Task: estimate the r2SCAN result for the Mn-Ti complex formed by replacing two Al atoms with one Mn and one Ti in cubic Al [Fm3̄m] (108-site supercell, pair separation 3.92 Å, lattice-site separation 3.99 Å, 4 common host neighbors).
Answer: d_min(Ti-Al) 2.80 Å and off-center displacement of Ti 0.03 Å